Hf$_2$Au$_2$In (space group #136) by DFT (r2SCAN) → atomic volume 19.9 Å^3/atom
Cs$_4$K$_3$PdP$_2$ (space group #63) by DFT (r2SCAN) → atomic volume 66.9 Å^3/atom